Task: estimate the vdW-DF-cx result for CoNa5SO2 [P4/mmm, tetragonal] ((001)-plane biaxial strain: -1.5%).
Answer: magnetic moment 0.22 Bohr magnetons per atom